Computed values

[r2SCAN+rVV10] Mg3CdTe4 (space group P-43m), Na on Mg's site, an ordered alloy: number of unpaired electrons per defect of charge 0 = 1, number of unpaired electrons per defect of charge -1 = 0.0